At the LDA on r2SCAN+rVV10 geometries level, a slab model of the orthorhombic Pca21 ZrO₂ (100) surface (free-standing, 6 cation layers) (polar along c, 1×2 lateral cell, bare faces, 2 Sm for Zr with 1 O vacancy per 51 Å², dopants in the innermost layers) (remark: not checked against measurements; the doped film is only metastable; includes a rearrangement of a face) shows an E_sol(Sm), bixbyite Sm₂O₃ consumed, monoclinic ZrO₂ released of 0.534 eV per Sm and a magnitude of the dopant-induced change in the vacuum potential step across the slab of 0.33 eV.
At the PBEsol on r2SCAN+rVV10 geometries level, a slab model of the orthorhombic Pca21 Hf₀.₅Zr₀.₅O₂ (001) surface (free-standing, 6 cation layers) (c polar axis, Hf and Zr ordered in alternate planes, 1×2 lateral cell, 2 pairs of OH⁻ (positive face) and H⁺ (negative face), 2 Sm at Hf sites plus 1 O vacancy per 53 Å² cell, dopants in the surface cation layer of the negative face) (remark: not checked against measurements; includes a lasting rearrangement of the host) shows an E_sol(Sm), bixbyite Sm₂O₃ consumed, monoclinic HfO₂ released of -0.509 eV per Sm.